formula, case, functional, remark, result
clean Ru(0001) vs. amorphous SiO2 with 4.1 OH/nm², "initial uptake of tricarbonyl(trimethylenemethane)ruthenium after the inhibitor butylamine (100 Pa; a full layer wherever it stays), precursor partial pressure 10 Pa", transition-state theory on r2SCAN+rVV10 (no better than guessing on published processes), "this method missed its lab check on sticking probabilities; first steps on ideal surfaces, not a film's selectivity; one patch of a glass that a learned potential made; the reference surface relaxed to a lower form; the slab has a lower form; this approach missed its lab check on selectivity; uptake on Ru(0001) is rough", log10 of the uptake rate ratio of Ru(0001) to SiO2 at 150 °C 6.5
H-atom loss on electron ionization of gaseous SiH2(PH3) (products: SiH(PH3)⁺ + H + 2 e⁻), -, PBE0-D3(BJ)//ωB97X-D3(BJ), not checked against measurements, minimum energy thermochemically required for the reaction at 0 K 10.11 eV
aqueous cleavage of the Si-F bond of Si(SiH3)3-F (a cluster model of silicon after a halogen's etch) by water (helped by NH4⁺), "3 additional explicit water molecules, 1 M etchant, associative pathway, not the lowest path found", PBE0-D3(BJ)/SMD//B3LYP-D4, this method missed its lab check, Δ‡G at 25 °C (greatest increase from the reactants or any preceding local minimum) 81.4 kJ mol⁻¹
"reaction SiBrI3⁺(g, rearranged) → SiBrI2(g) + I⁺(g)", -, ωB97M-V//ωB97X-D3(BJ), not checked against measurements, dissociation energy at 0 K 3.91 eV